First-principles data

crystal, space group, theory, atomic volume [Å³/atom]
tetragonal VHfGe, "I4/mmm, #139", r²SCAN, 16.6